DFT results

Task: estimate the r2SCAN on HSE06 geometries result for N_O in cassiterite (stannic oxide) (charge 0, spin 1/2, about C2v symmetry, nucleus: Sn with 6 O at 2.04 to 2.07 Å, 4.7 Å from the atom with the most spin) (remark: the isotropic part lacks core polarization).
Answer: isotropic ¹¹⁹Sn hyperfine coupling constant A_iso 30.2 MHz and axial hyperfine parameter b(¹¹⁹Sn) in A∥ = a + 2b 0.70 MHz